At the transition-state theory on optB88-vdW//r2SCAN+rVV10 level, the reaction [C3H2N2]H* + Ru(EtCp)2 → [C3H2N2]Ru(EtCp)* + EtCpH (Ru(EtCp)2 = bis(ethylcyclopentadienyl)ruthenium) at a full inhibitor layer of imidazole (bound by imidazole → C3H3N2* + ½ H2; 6.1 per nm²) on clean (111) facet of Cu (lateral cell area 1.48 nm², under 10 Pa of gas) (remark: not checked against measurements; from a constrained structure, not a true saddle; the final products' energy is unknown; with estimated vibrations) shows a log10 of the site-normalised net rate (s⁻¹) at 150 °C, parallel reactions not considered of -49.2, a log10 of the site-normalised net rate (s⁻¹) at 250 °C, parallel reactions not considered of -39.9 and a log10 of the site-normalised net rate (s⁻¹) at 350 °C, parallel reactions not considered of -33.6.